Within PBEsol, InTi3 (I4/mmm) (+2% strain applied along the [001] axis) is found to have a lowest zone-center optical phonon frequency (negative if imaginary) of 129.3 cm^-1.

potassium aurate(III) (KAuO2) (C2/m) was studied in mBJ, where its orientationally averaged effective hole mass (harmonic average) equals 2.196 m_0.

Ti2SnN (R3m) was studied in HSE06, where its formation enthalpy equals -1.10 eV per atom.

InLaS2 (R-3m) was studied in MACE-MPA-0 (machine-learned potential), where its Voigt–Reuss–Hill shear modulus equals 16.71 GPa, its Young's modulus E in the Hill approximation equals 42.98 GPa, its second-order elastic constant C11 equals 69.72 GPa, its second-order elastic constant C12 equals 21.23 GPa, its second-order elastic constant C13 equals 19.55 GPa and its second-order elastic constant C33 equals 47.24 GPa.

CsClF2 (R-3m) was studied in r2SCAN+D4 (remark: doubtful), where its orientationally averaged effective hole mass (harmonic average) equals 4.212 m_0.

Within r2SCAN+rVV10, In2CuAgAu2 (P-4m2) is found to have an electronic DOS in a window of about ±0.2 eV centered on the Fermi energy of 0.355 states/eV per atom.

Within PBEsol, TlAuMg4 (I422) is found to have a formation enthalpy of -0.17 eV per atom.

Within r2SCAN-L, NaHS (I4/m) is found to have a cell volume per atom of 16.6 A^3/atom.

VTa2HfC2 (Pm) was studied in r²SCAN, where its formation enthalpy equals -0.63 eV per atom.

Pd2PtMg (P4/mmm) (+2% isotropic strain within the (001) plane) was studied in vdW-DF-cx, where its lowest zone-center optical phonon frequency (negative if imaginary) equals 121.5 cm^-1.

Lu2TeH4 (R-3m) was studied in HSE06, where its cell volume per atom equals 12.9 A^3/atom.

Within r2SCAN+rVV10, Pt2ZrSe4Te2 (P-3m1) (remark: without LO-TO splitting) is found to have a highest optical phonon frequency at Γ of 256 cm^-1.